hydroxylated α-Al2O3(0001) termination with 15.3 μ-OH/nm², Zr atom (in C7H11NZr; bonded to N and 5 C, and to 3 O of the surface) of the adsorbed product of the step O-H* + O-Zr(C5H5)(NMe2)2* → (O)2Zr(C5H5)(NMe2)* + HNMe2 (earlier: ZrCp(NMe2)3 binds at O-H and loses NMe2 as HNMe2), coverage 0.73 per nm² by r²SCAN ΔSCF on r²SCAN+rVV10 geometries (remark: its lab check passed, but had no case like this; its calibration, in a metal, may not carry over; the product may have lower forms; less sure for a transition metal in a compound) → core-level Zr 3d5/2 binding energy (from the vacuum level of the adsorbate-free surface, calibrated to one measured line) 185.49 eV
clean (-111)-oriented monoclinic ZrO2 surface, surface Zr atom (bonded to 6 O, and to O of the adsorbate; 0.8 Å below the adsorbate-free surface's top heavy atom) beside adsorbed atomic O, coverage 0.75 per nm² by HSE06 ΔSCF on r²SCAN+rVV10 geometries (remark: its lab check passed, but had no case like this; its calibration, in a metal, may not carry over; less sure for a transition metal in a compound) → core-level Zr 3d5/2 binding energy (from the vacuum level of the adsorbate-free surface, calibrated to one measured line) 186.66 eV
hydroxylated hexagonal La2O3(0001) with a surface OH concentration of 10.0 × 10¹⁴ cm⁻², Zr atom (in C6H16N2Zr; bonded to 2 N, and to 3 O of the surface) of the adsorbed product of the step O-H* + O-Zr(NEtMe)3* → (O)2Zr(NEtMe)2* + HNEtMe (earlier: Zr(NEtMe)4 binds at O-H and loses NEtMe as HNEtMe), coverage 0.83 per nm² by PBEsol ΔSCF on r²SCAN+rVV10 geometries (remark: its lab check passed, but had no case like this; one of several forms of this termination; the surface is metastable, as it has a lower form; its calibration, in a metal, may not carry over; the product may have lower forms; a little less sure, as it converged slowly; less sure for a transition metal in a compound) → core-level Zr 3d5/2 binding energy (from the vacuum level of the adsorbate-free surface, calibrated to one measured line) 183.41 eV